At the mBEEF level, Ba8Sb3AsH4 (I4mm) (remark: doubtful: it includes the strain energy of another functional's geometry) shows a ΔE_mix vs. P4/nmm Ba2SbH and P4/nmm Ba2AsH of 5.448 meV per atom.